compound  symmetry  theory  remark  harmonic average of the effective mass of holes over crystal directions [mₑ]  arithmetic mean of the Voigt and Reuss shear moduli [GPa]  isotropic Young's modulus in the Voigt–Reuss–Hill (VRH) scheme [GPa]  highest Gamma-point phonon wavenumber of the calculated cell [cm^-1]  ΔH_mix relative to Cu₂ZnBr₄ (P4̄2m) and Ag₂ZnBr₄ (P4̄2m) [meV/atom]  ν_H
CuAgZnBr₄  #16  GFN1-xTB (tight binding)  doubtful: it relaxed to a cell whose proportions differ from the given one's by over 8%  2.745  6.08  16.48  188.4  -9.533  0.356